Calculated properties

ωB97M-V/SMD//B3LYP-D4 with 12 explicit outer waters gives [Sb(HO2)3(OH)3]- in aqueous media (octahedral, singlet, ligand bound by 3 O, protonated at O ×3; ligand, in any protonation state: peroxide) a total intrinsic atomic orbital charge on the outer waters of -0.17 e.
ωB97M-V/SMD//B3LYP-D4 with 12 explicit outer waters predicts that [Y(C3H2O4)(H2O)5]⁺ dissolved in water (capped trigonal prismatic, singlet, ligand bound by 2 carboxyl O; ligand, in any protonation state: malonate) has a total intrinsic atomic orbital charge on the outer waters of 0.32 e.
ωB97M-V/SMD//B3LYP-D4 with 12 explicit outer waters gives CoF4(OH)(H2O)²⁻ (aq) (singlet octahedral complex) a total intrinsic atomic orbital charge on the outer waters of -0.55 e.
ωB97M-V/SMD//B3LYP-D4 with 12 explicit outer waters gives the neutral complex [MoF(OH)2(H2O)3] in water (octahedral, spin multiplicity 4) a total intrinsic atomic orbital charge on the outer waters of -0.03 e.
ωB97M-V/SMD//B3LYP-D4 with 12 explicit outer waters predicts that [Ga(C4H2O4)(H2O)4]⁺ dissolved in water (octahedral, singlet, ligand bound by 2 carboxyl O; ligand, in any protonation state: maleate) has a total intrinsic atomic orbital charge on the outer waters of 0.52 e.
ωB97M-V/SMD//B3LYP-D4 with 12 explicit outer waters predicts that [NiF3(H2O)3]- in aqueous media (spin-1 octahedral complex) has a total intrinsic atomic orbital charge on the outer waters of -0.26 e.
ωB97M-V/SMD//B3LYP-D4 with 12 explicit outer waters gives the neutral complex [OsO4(H2O)] in water (trigonal-bipyramidal geometry, singlet state) (remark: a relaxation didn't converge) a total intrinsic atomic orbital charge on the outer waters of 0.08 e.
ωB97M-V/SMD//B3LYP-D4 with 12 explicit outer waters gives aqueous [Ni(C2H8N2)(OH)(H2O)3]⁺ (octahedral, triplet, ligand bound by 2 amine N; ligand, in any protonation state: ethylenediamine) a total intrinsic atomic orbital charge on the outer waters of 0.03 e.
ωB97M-V/SMD//B3LYP-D4 with 12 explicit outer waters predicts that the neutral complex [PtCl3(OH)(H2O)2] in water (singlet octahedral complex) has a total intrinsic atomic orbital charge on the outer waters of 0.28 e.
ωB97M-V/SMD//B3LYP-D4 with 12 explicit outer waters predicts that aqueous [Ru(C2H8N2)(H2O)4]³⁺ (octahedral, doublet, ligand bound by 2 amine N; ligand, in any protonation state: ethylenediamine) has a total intrinsic atomic orbital charge on the outer waters of 0.75 e.
ωB97M-V/SMD//B3LYP-D4 with 12 explicit outer waters predicts that the aqueous species Fe(NH3)3(H2O)3³⁺ (spin-5/2 octahedral complex) has a total intrinsic atomic orbital charge on the outer waters of 0.62 e.
ωB97M-V/SMD//B3LYP-D4 with 12 explicit outer waters gives aqueous [In(C2H7O7P2)(H2O)4]²⁺ (octahedral, singlet, ligand bound by 2 phosphoryl O, protonated at alcohol O and phosphoryl O ×3; ligand, in any protonation state: 1-hydroxyethane-1,1-diphosphonate) a total intrinsic atomic orbital charge on the outer waters of 0.89 e.